Computed values

| formula | symmetry | method | shear modulus [GPa] | Young's modulus of elasticity [GPa] |
|---|---|---|---|---|
| Ba₂ZnN₂ | I4/mmm, tetragonal | r2SCAN+rVV10 | 25 | 67 |
| Mn₂Co₃Si | P6₃/mmc, hexagonal | r2SCAN meta-GGA | 84 | 216 |
| Mg2Rh3Si | Cmmm | r2SCAN meta-GGA | 89 | 226 |
| Sr₂Si₅N₈ | Pmn2₁, orthorhombic | r2SCAN meta-GGA | 97 | 245 |